Simulation summary

Formula, Symmetry, Method, VRH shear modulus G [GPa], VRH Young's modulus [GPa], C11 [GPa], C12 [GPa], C13 [GPa], C33 [GPa]
GdKSe2, No. 166, r2SCAN, 25.10, 62.44, 82.57, 23.67, 23.38, 62.48